Q: What does rev-vdW-DF2//r2SCAN+rVV10 give for the reaction O-[C6H12BO2]* + HfCl4 → O-HfCl3* + [C6H12BO2]Cl at a full inhibitor layer of pinacolborane (bound by HBpin + H* → BC6H12O2* + H2; 3.3 per nm²) on OH-terminated amorphous HfO2 (6.7 OH nm⁻²) (A = 1.19 nm² per cell) (remark: not checked against measurements; a surface atom is drawn up, over an unknown barrier; includes a rearrangement of the surface; one patch of a glass that a learned potential made; other bonds change too)?
A: The ΔE_rxn (separated reactants → adsorbed products) is 0.01 eV and the net reaction energy with reactants and products at infinite separation is -0.03 eV.

Task: estimate the r2SCAN+rVV10 result for the reaction MoCl5 → MoCl4* + Cl* at a full inhibitor layer of butanoic acid (bound by nPrCOOH → C4H7O2* + ½ H2; 5.6 per nm²) on clean TiN (100) facet (A = 1.78 nm² per cell) (remark: not checked against measurements; a product has no bond to the surface, and might desorb).
Answer: ΔE_rxn (separated reactants → adsorbed products) 0.11 eV

Task: estimate the ωB97M-V//r2SCAN+rVV10 result for the reaction O-H* + AlHMe2 → O-AlHMe* + CH4 (AlHMe2 = hydridodimethylaluminium) on OH-terminated amorphous SiO2 (4.1 OH nm⁻²) (A = 1.45 nm² per cell) (remark: not checked against measurements; one patch of a glass that a learned potential made; the slab has a lower form).
Answer: net reaction energy with reactants and products at infinite separation -2.77 eV

Task: estimate the RPBE//r2SCAN+rVV10 result for the reaction SiC4H11* → C4H9* + SiH* + H* at a full inhibitor layer of butylsilane (bound by SiH3(nBu) → SiC4H11* + ½ H2; 6.1 per nm²) on bare copper(111) (A = 1.48 nm² per cell) (remark: r2SCAN+rVV10 missed its lab check on layers' densities and losses; other bonds change too; the products may lie far above their lowest places).
Answer: reaction energy with products adsorbed 1.46 eV

Task: estimate the rev-vdW-DF2//r2SCAN+rVV10 result for the reaction MoO2Br2 → MoO2Br* + Br* at a full inhibitor layer of butanethiol (bound by BuSH → C4H9S* + ½ H2; 6.1 per nm²) on bare tungsten(110) (A = 1.48 nm² per cell) (remark: not checked against measurements; the inhibitors move aside, over an unknown barrier).
Answer: ΔE_rxn (separated reactants → adsorbed products) -0.41 eV

Q: What does rev-vdW-DF2//r2SCAN+rVV10 give for the reaction [C2H5O]* + MoO2Cl2 → Cl* + [C2H5O]MoO2Cl at a full inhibitor layer of ethanol (bound by EtOH + OH* → C2H5O* + H2O; 3.4 per nm²), less one molecule per cell, on amorphous MoO3, OH coverage 4.1 nm⁻² (native MoOx model) (A = 1.46 nm² per cell) (remark: not checked against measurements; in the adsorbed product the ligand only bridges to the surface; one patch of a glass that a learned potential made)?
A: The ΔE_rxn (separated reactants → adsorbed products) is -0.43 eV.